Calculated properties

Q: What does harmonic transition-state theory on rev-vdW-DF2 give for the reaction Al(iPr-amd)(CH3)* → Al(CH3)* + iPr-amd* on Al/Cu-terminated η2-CuAl(001) (axes b < c < a) (iPr-amd: N,N'-diisopropylacetamidinate) (remark: this method missed its lab check on barriers; the barrier may be far too high, as the path may not begin at the reactant's lowest pose)?
A: The decadic logarithm of the forward rate coefficient in s⁻¹ at 200 °C is -0.4, the decadic logarithm of the forward rate coefficient in s⁻¹ at 300 °C is 2.2, the decadic logarithm of the forward rate coefficient in s⁻¹ at 400 °C is 4.1 and the log10 of the reverse rate coefficient in s⁻¹ per surface site at 300 °C, for unit coverages of the reacting species is 2.7.

Q: What does r²SCAN give for a Ga atom (bonded to 5 O; 3.64 Å from the defect) at an O vacancy holding one H (charge +1; as H on metal; the missing O was bonded to 3 Ga; nearest metals Ga at 1.9 Å, Ga at 1.9 Å, Ga at 2.6 Å, In at 3.2 Å and Ga at 3.3 Å) in non-crystalline In-Ga oxide of metal composition In:Ga = 1:2 (remark: such values missed their lab check; a learned potential made the glass)?
A: The gallium-71 quadrupolar coupling C_Q is -17.1 MHz and the ηQ is 0.29.

Q: What does r2SCAN+rVV10 give for one N2 molecule in amorphous Ga2O3 (at one cell's bottleneck, in a ring of 5 Ga and 5 O atoms, centred 1.68 Å from the nearest atom of the undisturbed glass, closest contact N to O 2.17 Å) (remark: a learned potential made the glass; for the intact gas, which may also react with the glass; a lower path may be missing)?
A: The jump length across the barrier is 4.9 Å, the maximum displacement of any glass atom between the initial and final states of the hop is 1.5 Å, the energy barrier for that single jump from its higher-energy side at coarser settings is 1.25 eV and the activation energy for that single hop out of the deeper well (coarser computational settings) is 1.46 eV.

Task: estimate the DD-PBE0 on HSE06 geometries result for Mg on Zn's site next to Sn on Zn's site in wurtzite ZnO in P63mc (charge +1, spin 1/2, about Cs symmetry, nucleus: O with 1 Mg at 2.02 Å, 1 Sn at 2.02 Å and 2 Zn at 2.05 Å, 2.02 Å from the atom with the most spin) (remark: probably depends on the cell's size).
Answer: isotropic ¹⁷O HFCC -132 MHz, anisotropic ¹⁷O hyperfine coupling constant b (A∥ = a + 2b) -10.5 MHz, nuclear quadrupole coupling constant of ¹⁷O -3.17 MHz and integrated spin magnetization in the atom's Voronoi volume 0.079 electrons

Q: What does optB88-vdW//rev-vdW-DF2 give for SiH2I2* → SiH2I* + I* on the Si-terminated NbSi2(10-12) surface with 3.9 N(CH3)2/nm² preadsorbed (1.53 nm² surface supercell) (remark: not checked against measurements; an adsorbed state may be short-lived; it may split as it lands; the layer rearranges into a higher form than its reference, and a lower one may exist)?
A: The reaction energy E_rxn, non-interacting separate adsorbates is -0.77 eV.

Task: estimate the DD-r2SCAN + one-dimensional multiphonon theory with HSE06 coupling result for the Ge_Si defect in disilicon dinitride oxide in Cmc21, #36 (μ_tot(q = -1) = 1 μB, μ_tot(q = -2) = 0 μB) (remark: one charge is never the lowest (negative U); it has rearranged away from the named sites; the same atoms are lower as another defect; one vibration describes it poorly; depends on where the coupling is taken; such values missed their lab check badly, and real capture can be far faster).
Answer: direct multiphonon-emission cross section for conduction-band electron capture at 300 K, q = -1 3.7e-17 cm²

Task: estimate the HSE06 result for wurtzite ZnS with Ca on 33.3% of the cation sites (stress-free, one quasi-random Zn32Ca16S48 cell) (remark: this method missed its lab check).
Answer: calculated bandgap energy (counting any defect levels) 3.36 eV

Task: estimate the r2SCAN+rVV10 result for a C atom (in C4H9O; bonded to O and 3 C) of the adsorbed product of the step OH* + tBuOH → OtBu* + H2O on hydroxylated anatase TiO2(001) surface (4.7 terminal OH/nm²) (adsorbed at an areal density of 0.78/nm²) (remark: the real surface's full reconstruction is left out; the product may have lower forms).
Answer: bond distance R(C–O) 1.46 Å, bond distance R(C–C) 1.52 Å and z coordinate relative to the highest non-hydrogen atom of the slab without adsorbate 1.6 Å